First-principles data

With r2SCAN meta-GGA, we obtain for InGa2Te2 in R3m an E_f of -0.22 eV/atom.
Calculations on Ca2LaS3 in P-3m1 with MS-PBEl yield an E_f of -2.15 eV/atom.
Calculations on ZrTiSn2C4 in P3m1 with r2SCAN meta-GGA yield an E_f of 0.20 eV/atom.
With DFT (PBEsol), we obtain for CsHgBiBr3Cl3 in P1 (remark: doubtful: it relaxed to a cell whose proportions differ from the given one's by over 8%) an E_f of -1.11 eV/atom.
Calculations on SrCdO2 in R-3m with vdW-DF2 yield an E_f of -2.21 eV/atom.
With DFT-LDA, we obtain for ordered ZrTe0.25Se0.75 in I4mm an E_f of -1.22 eV/atom.
With MACE-MPA-0 (machine-learned potential), we obtain for TiPtAg in P4/nmm an E_f of -0.54 eV/atom.
Calculations on HfZr2Pd in P4/mmm with DFT (PBEsol) yield an E_f of -0.37 eV/atom.
Calculations on WRu5N3 in P3m1 with r²SCAN+SOC yield an E_f of 0.38 eV/atom.
With MS-PBEl, we obtain for Ca2TlIO6 in R3 an E_f of -1.54 eV/atom.
With MACE-MPA-0 (machine-learned potential), we obtain for PdCu4Sb in F-43m an E_f of -0.04 eV/atom.
With DFT (PBEsol), we obtain for Cr5Al in P4/mmm (remark: doubtful) an E_f of 0.00 eV/atom.